## Ti2CoIn (C2/m)
r2SCAN results
ΔH$_{f}$: -0.25 eV/atom